Calculated properties

a-Al2O3 with a surface OH coverage of 7.2 per nm², reaction [C5H7O2]* + Mo(NtBu)2(NMe2)2 → NMe2* + [C5H7O2]Mo(NtBu)2(NMe2)* (Mo(NtBu)2(NMe2)2 = bis(tert-butylimido)bis(dimethylamido)molybdenum) at a full inhibitor layer of acetylacetone (enol) (bound by Hacac + OH* → C5H7O2* + H2O; 3.6 per nm²), less one molecule per cell,, supercell area of 1.11 nm² by rev-vdW-DF2//r²SCAN+rVV10 (remark: not checked against measurements; a lower path may exist; one patch of a glass that a learned potential made; the slab has a lower form) → TS energy relative to separated reactants 1.84 eV
clean (0001) surface of ruthenium, reaction HfCp(OMe)3 → C8H13HfO3* + H* (by C-H scission; HfCp(OMe)3 = (cyclopentadienyl)trimethoxohafnium) at a full inhibitor layer of (dimethylamino)trimethylsilane (bound by SiMe3(NMe2) → SiC5H14N* + ½ H2; 1.9 per nm²), less one molecule per cell,, supercell area of 1.57 nm² by r²SCAN+rVV10 (remark: not checked against measurements; an unconfirmed saddle) → TS energy relative to separated reactants -1.94 eV, barrier height measured from the adsorbed state 0.50 eV, shift of the transition-state energy by the inhibitor, inhibited less uninhibited surface, each at its best site 0.54 eV